DFT results

1. sphalerite-type ZnS(110) with a 2:1 mix of molecular and dissociated (SH + H) H2S, totaling one molecule per surface Zn, band of the S-H stretch of hydrogen-bonded SH2 bonded to Zn (the higher in wavenumber of 2 such; one mode per cell) at the reacting site after the step S-H* + MoO2Cl2 → S-MoO2Cl* + HCl, 1.2 nm² cell: r²SCAN+rVV10 (remark: the product may have lower forms) mean length of the stretching bonds 1.353 Å, Cartesian force constant between the bond's two atoms (along the bond) 23.1 eV/Å², hydrogen-bond length from H to O 2.13 Å
2. O vacancy with added 2 H near the interface of amorphous Al2O3 on ZnO(11-20), 0.5 Å into the ZnO from interface 1: HISS (remark: one site in one model; the passivant doesn't stay bonded at the defect; a nearby site is lower; a lower state of another sort isn't counted; not checked against measurements) binding energy (positive if bound) relative to 2 free H atoms (Fermi level at the VBM of ZnO) 10.24 eV, binding energy (positive if bound) relative to 2 free H atoms (Fermi level at mid-gap of ZnO) 6.80 eV